cobalt triantimonide skutterudite by PET-MAD, Reuss's bound at 300 K, on a structure that the potential relaxed and DFT didn't → B0 84 GPa; vs observed: bulk modulus = 93 GPa (skutterudite)